Simulation summary

CaTiO3 in Amm2 by HSE06+D3(BJ)-ATM -> theoretical lowest direct bandgap 4.452 eV; vs measured: CaTiO3 (orthorhombic perovskite, Pnma): smallest direct gap 3.5 eV (Gamma-Gamma, approximate)
LaSi2NbO8 in I-4m2, #119, (001) plane strained biaxially by +2.25%, remaining dimensions unchanged by PBE0@PBE -> theoretical bandgap 4.9 eV